crystal	case	functional	remark	result
amorphous InGaZnO4 with 6.9 OH per nm²	band of the bend of OH bonded to In and Zn (the higher in wavenumber of 2 such; one mode per cell) at the reacting site after the step O-H* + O-AlMe2* → (O)2AlMe* + CH4 (earlier: AlMe3 monomer binds at O-H and loses Me as CH4), 1.2 nm² cell	DFT (PBEsol)	not checked against measurements; one small patch, and a learned potential made the glass; another conformer than in r2SCAN+rVV10; the product may have lower forms	IR intensity per cell with the field normal to the surface 1.5 km/mol
surface reaction C$_{2}$H$_{2}$* + O* ⟶ CHC* + OH* on the Rh(100) slab	-	RPBE//rev-vdW-DF2	-	reaction barrier referenced to the separately adsorbed reactants 1.29 eV